DFT results

DFT (r2SCAN) predicts that a (100) slab of PdNiGe2 in Pmn21, no. 31 (3.6 Å thick film) (remark: doubtful: it includes the strain energy of another functional's geometry) has a specific surface energy of 1.16 J/m².